Computed values

Within vdW-DF-C09, hexagonal Li$_3$Bi in P6$_3$/mmc, No. 194 ([11$\bar{2}$0] axis strained uniaxially by +1.6%) is found to have a lowest optical phonon at the zone centre (negative if imaginary) of 35.31 cm⁻¹.